amorphous InGaZnO4, In atom (bonded to 6 O; 3.66 Å from the defect) at interstitial H (charge +1; as a hydroxyl; nearest metals Ga at 2.4 Å, In at 2.5 Å, In at 2.7 Å, In at 2.9 Å and In at 3.0 Å)
functional: LAK on r2SCAN geometries
remark: such values missed their lab check, which had only other elements; a learned potential made the glass
¹¹⁵In NQCC (C_Q): 164 MHz